First-principles data

Formula  Case  Theory  Remark  O K-edge absorption onset at a cross section of 0.25 Mb [eV]  Absorption-weighted mean photon energy ⟨E⟩ at the O K edge from 528 to 548 eV [eV]  E_peak (O K-edge XAS, peak 1 of 3) [eV]  Absorption peak position E_peak at the O K edge (peak 2 of 3) [eV]  Position of the 3rd of 3 oxygen K-edge X-ray absorption peaks [eV]
low-density a-InGaZnO4 model with ρ = 5.53 g·cm⁻³  O atom (neighbours Ga at 1.86 Å (which has 4 O), Zn at 1.91 Å (4 O), In at 2.10 Å (5 O)), pristine structure from quench run 8, 1 eV line broadening, absolute energy scale set by the measured peak of ZnO  r2SCAN with a full core hole  such values missed their lab check; a learned potential made the glass  532.15  538.51  534.4  536.8  543.2